Computed values

Crystal & Space group & Case & Theory & Distance from the Pb atom to its nearest neighbour, Se (charge +2) [Å] & Displacement of the Pb atom from the lattice site (charge +2) [Å] & Distance from the Pb atom to its nearest neighbour, Se (charge +1) [Å] & Displacement of the Pb atom from the lattice site (charge +1) [Å] & Distance from the Pb atom to its nearest neighbour, Se (charge 0) [Å] & Displacement of the Pb atom from the lattice site (charge 0) [Å] \\
\hline
MgZnSe2 & P-4m2 & Pb(Zn) center, an ordered alloy & DD-RSH-CAM & 2.62 & 0.01 & 2.75 & 0.02 & 2.86 & 0.03 \\